First-principles data

formula; system; method; remark; result
rutile SnO2; pair made of an In-on-Sn substitution and an In-on-Sn substitution, charge -1, spin 1/2, about Cs symmetry, nucleus: Sn with 6 O at 2.04 to 2.07 Å, 4.89 Å from the atom with the most spin, mean of 2 alike; HSE; -; atomic spin population (Voronoi partitioning) 0.000 electrons
dissociation of adsorbed CH3NH into adsorbed CH3N and H on the Al/Ru-terminated RuAl(110) surface; -; rev-vdW-DF2; -; "d(N–H) at the transition state for the bond being cleaved 1.33 Å; imaginary frequency of the transition state (magnitude, rigid slab) 1003 1/cm; net adsorbate charge at the transition state from Bader analysis -0.79 e; zero-point energy correction to the forward activation energy -0.17 eV"
complex of Re(CH3)Cl4 with Al(CH3)2Cl formed when ReCl5 and Al(CH3)3 exchange ligands in the gas phase; S = 1; ωB97X-D3(BJ); -; "Al-Cl bond distance (bond that forms during the reaction) 2.28 Å; Mayer bond order of the new Al–Cl bond made by the reaction 0.65"
diamond(100)-(2×1), with one H on each dimer atom, after replacing 1.0 H per nm² by Cl; removal of one surface atom as CCl(g), surface unit cell of 1.01 nm²; r²SCAN+rVV10; "not checked against measurements; an upper bound"; E_removal (easiest site found, any ligands from the surface) 9.28 eV